r2SCAN meta-GGA run on CoNi3 (P4/nmm) finished: compression modulus = 218 GPa
PET-OMat-S (machine-learned potential) run on AuPtSb2 (P-3m1) finished: compression modulus = 90 GPa
rev-vdW-DF2 run on manganese monoselenide (P-3m1) (remark: not the ground state) finished: compression modulus = 33 GPa
HSE06 hybrid DFT run on CoLiNaS2 (Cm) finished: compression modulus = 43 GPa
DFT (PBEsol) run on NbIr3 (P63/mmc) finished: compression modulus = 346 GPa
PET-OMAD-S (machine-learned potential) run on ScAsTe (P4/nmm) finished: compression modulus = 79 GPa
MACE-MPA-0 (machine-learned potential) run on ordered Hf0.5Zr0.5Co2 (P-3m1) finished: compression modulus = 165 GPa
r2SCAN meta-GGA run on TaIrCu4 (F-43m) finished: compression modulus = 234 GPa